Computed values

PBEsol predicts that H on As's site in zinc-blende GaAs (space group F-43m) (charge +2, H relaxed off the site) (remark: rough, as an atom is too loosely held to be harmonic) has an on-site spring constant k_min of hydrogen in the most compliant direction of 0.7 eV/Å², an intermediate principal on-site spring constant k_mid of hydrogen of 0.7 eV/Å² and a largest eigenvalue of the on-site force-constant matrix of H of 9.0 eV/Å². B2GP-PLYP-D3(BJ)//ωB97X-D3(BJ) predicts that the gas-phase dissociative ionization e⁻ + n-C3F7I → CF3CFCF2I + F⁺ + 2 e⁻ (parent molecule: heptafluoro-1-iodopropane) (remark: this method's mean absolute error is over its lab check's limit) has a 0 K thermochemical limit for the reaction of 22.16 eV. RPBE//rev-vdW-DF2 gives dissociation of adsorbed SiHF into SiH* and F* on Si-terminated C54 TiSi₂(111) (remark: the surface itself rearranges) a barrier height from the adsorbed reactant to the transition state of 1.01 eV. B2GP-PLYP-D3(BJ)//ωB97X-D3(BJ) gives the gas-phase dissociative ionization e⁻ + SnH(vinyl) → SnH⁺ + C2H3 + 2 e⁻ (remark: not checked against measurements) a 0 K thermochemical limit for the reaction of 10.03 eV. PBE0-D3(BJ)//ωB97X-D3(BJ) predicts that gaseous Sb(NMe2)3 (name: tris(dimethylamido)antimony) (remark: not checked against measurements) has a first vertical ionization energy of 7.20 eV and an ionization energy (adiabatic) of 6.94 eV. binary-encounter-Bethe (BEB) theory on Hartree-Fock orbitals with an ωB97M-V threshold predicts that gaseous RuH2F2 (name: difluorodihydridoruthenium) (remark: not checked against measurements; Hartree-Fock's electronic state may differ from DFT's) has a peak electron-impact TICS of 6.90 Å² and an incident electron energy at maximum ionization cross section of 104 eV. ωB97X-D3(BJ) gives gaseous RhCl(CO) (name: carbonylchlororhodium) (remark: a ground state's spin is unsure) a Hirshfeld charge on Rh of 0.42 e, a Hirshfeld charge on Cl of -0.40 e, a Hirshfeld partial charge on the carbonyl (CO) ligand of -0.03 e, a Hirshfeld N_α − N_β for the Rh atom of 1.94, a Hirshfeld N_α − N_β for the Cl atom of 0.04 and a Hirshfeld fragment spin population ρ_spin of the carbonyl ligand of 0.02. RPBE//rev-vdW-DF2 predicts that RhCl(CO) adsorbed on RhSi(011) (MnP type, b < a < c setting) with Si termination (remark: the same calculation in rev-vdW-DF2 missed its lab check; some starts fell apart, so it may be short-lived) has a formation energy relative to Rh(s), CH₄(g), H₂O(g), HCl(g) and H₂(g) of 0.81 eV. rev-vdW-DF2 predicts that a 2-atom W cluster on monolayer MoTe2 (unreacted with the surface) (remark: the same calculation in r2SCAN+rVV10 missed its lab check; rests on an intact structure that is metastable against reacting with the surface) has an energy of the heaped or upright form less the flat-lying form of 0.20 eV. LDA gives perovskite-phase LaLuO₃ ((001) film, -2% epitaxial strain, P21/m phase, pseudocubic a ≤ b, monodomain, at constant strain and T = 0 K) (remark: not checked against measurements) an out-of-plane dielectric constant between fields of ±1 MV/cm of 31.4, an out-of-plane ΔP at 1 MV/cm of 2.69 μC cm⁻² and a dielectric energy storage density under a field of 1 MV/cm perpendicular to the film of 1.35 J/cm³. ωB97M-V/SMD//B3LYP-D4 gives the fourth transition state in the aqueous cleavage of the Si-O bond of Si(OSiH3)2(OH)-OH (a cluster model of SiO2) by HF with H3O⁺ (3 further explicit waters, etchant at 1 mol/L, its parts already together, associative path; at this point: H transfer) a bond order (Wiberg) of the Si–O linkage to the departing fragment of 0.56, an IAO-derived charge of the silicon center of 1.94 e and a q_IAO(leaving O) of -0.73 e. PBEsol gives polar orthorhombic (Pca21) ZrO2 with Ba on 6.25% of the cation sites and compensating vacancies on 3.12% of the O sites (stress-free, one quasi-random Zr30Ba2O62 cell) (remark: not checked against measurements) a VRH bulk modulus of 174 GPa and a VRH shear modulus of 87 GPa. ωB97M-V//ωB97X-D3(BJ) predicts that the encounter complex for gas-phase conversion of MoO₂I₂ and AlH(CH₃)₂ into MoH(O)₂I and Al(CH₃)₂I by ligand exchange (spin singlet) (remark: not checked against measurements) has a H_rel (298 K, separated reactants as zero) of -82.9 kJ mol⁻¹. r²SCAN+rVV10//rev-vdW-DF2 predicts that the reaction Ni(NO)* → Ni* + NO* on Si-terminated NiSi2(111) (remark: this method puts whole depositions too far uphill; the surface itself rearranges) has a ΔE_rxn (species adsorbed separately) of -0.07 eV. ωB97M-V//ωB97X-D3(BJ) predicts that the gas-phase dissociation SeCl(NEtMe)⁺ → Se(NEtMe) + Cl⁺ (remark: not checked against measurements; the ion is at best metastable) has a dissociation energy at 0 K of 7.50 eV. transition-state theory on rev-vdW-DF2 with r²SCAN+rVV10's prefactor predicts that a lone Ru ad-atom directly on TiN(100), with no layer in between (remark: the same calculation in r2SCAN+rVV10 missed its lab check on barriers) has a site-to-site jump frequency per path along the easiest direction at 25 °C of 7.8e+06 s⁻¹, a site-to-site jump frequency per path along the easiest direction at 100 °C of 9.2e+07 s⁻¹, a site-to-site jump frequency per path along the easiest direction at 250 °C of 1.5e+09 s⁻¹ and a site-to-site jump frequency per path along the easiest direction at 400 °C of 7.4e+09 s⁻¹.